compound & symmetry & system & theory & remark & total aluminum spin population [electrons] & total fluorine spin population [electrons] & total magnesium spin population [electrons] & total oxygen spin population [electrons] \\
\hline
α-Al$_2$O$_3$ & R$\bar{3}$c, #167 & complex of a Mg-on-Al substitution and a F-on-O substitution ($\mathrm{Mg_{Al}}$–$\mathrm{F_{O}}$), charge state -1, total spin 1/2, approximate point group C1 & HSE06 & this charge is never the stable one & 0.45 & 0.16 & 0.05 & 0.34 \\